Calculated properties

At the PET-OMat-S (machine-learned potential) level, Mo4Nb (I4/m) shows a shear modulus (VRH average) of 96.39 GPa, a Young's modulus E in the Hill approximation of 254.2 GPa, a C11 of 373.9 GPa, a C12 of 179.8 GPa, a C13 of 146.4 GPa and a C33 of 410.2 GPa.
According to SevenNet-0 (machine-learned potential), PtGe4 (P3121) has a shear modulus (VRH average) of 14.69 GPa, a Young's modulus E in the Hill approximation of 41.65 GPa, a C11 of 99.66 GPa, a C12 of 73.28 GPa, a C13 of 77.23 GPa and a C33 of 107.3 GPa.
According to PET-OMat-S (machine-learned potential), CuCoTa2 (I4/mmm) has a shear modulus (VRH average) of 60.34 GPa, a Young's modulus E in the Hill approximation of 163.6 GPa, a C11 of 222.3 GPa, a C12 of 175.1 GPa, a C13 of 164.9 GPa and a C33 of 250.8 GPa.
According to Stillinger-Weber (force field), ZnCd5S3Te3 (Cm) has a shear modulus (VRH average) of 27.37 GPa, a Young's modulus E in the Hill approximation of 70.01 GPa, a VRH Poisson's ratio of 0.279, a speed of sound (longitudinal, polycrystalline) of 4.055 km/s, a speed of sound (shear waves, polycrystal) of 2.244 km/s and a θD from elastic constants of 244.6 K.
At the vdW-DF-cx level, Sr2TeCl2 (R-3m) (in the Sr2TeBr2 lattice) shows a shear modulus (VRH average) of 10.15 GPa, a Young's modulus E in the Hill approximation of 25.29 GPa, a C11 of 49.01 GPa, a C12 of 13.69 GPa and a C13 of 8.55 GPa.
According to r2SCAN meta-GGA, Ni2Co3Mo3 (Pmm2) (remark: doubtful) has a shear modulus (VRH average) of 88.05 GPa, a Young's modulus E in the Hill approximation of 234.7 GPa, a VRH Poisson's ratio of 0.333, a speed of sound (longitudinal, polycrystalline) of 6.057 km/s, a speed of sound (shear waves, polycrystal) of 3.034 km/s and a θD from elastic constants of 435.1 K.
According to SevenNet-0 (machine-learned potential), GaSc3Mg2O8 (R-3m) has a shear modulus (VRH average) of 65.06 GPa, a Young's modulus E in the Hill approximation of 169.5 GPa, a C11 of 239.8 GPa, a C12 of 101.1 GPa, a C13 of 89.40 GPa and a C33 of 247.9 GPa.
At the MACE-MPA-0 (machine-learned potential) level, Co2TiP2 (I4/mmm) shows a shear modulus (VRH average) of 71.93 GPa, a Young's modulus E in the Hill approximation of 193.4 GPa, a C11 of 349.1 GPa, a C12 of 114.3 GPa, a C13 of 142.2 GPa and a C33 of 367.5 GPa.
At the PET-OMat-S (machine-learned potential) level, SnAg2SbSe4 (P2/m) shows a shear modulus (VRH average) of 18.90 GPa, a Young's modulus E in the Hill approximation of 51.08 GPa, a VRH Poisson's ratio of 0.351, a speed of sound (longitudinal, polycrystalline) of 3.509 km/s, a speed of sound (shear waves, polycrystal) of 1.680 km/s and a θD from elastic constants of 195.2 K.
At the r2SCAN meta-GGA level, GaBSb2 (P-4m2) shows a shear modulus (VRH average) of 51.00 GPa, a Young's modulus E in the Hill approximation of 124.0 GPa, a C11 of 146.1 GPa, a C12 of 22.38 GPa, a C13 of 45.59 GPa and a C33 of 134.3 GPa.
At the r2SCAN meta-GGA level, CaPbGe2O6 (Fm-3m) shows a shear modulus (VRH average) of 128.5 GPa, a Young's modulus E in the Hill approximation of 317.5 GPa, a C11 of 329.6 GPa, a C12 of 135.1 GPa and a C44 of 154.9 GPa.
At the SevenNet-0+D3(BJ) (machine-learned potential) level, TiHf4S5Se5 (P3m1) shows a shear modulus (VRH average) of 23.99 GPa, a Young's modulus E in the Hill approximation of 60.55 GPa, a C11 of 113.9 GPa, a C12 of 33.56 GPa, a C13 of 16.85 GPa and a C33 of 52.20 GPa.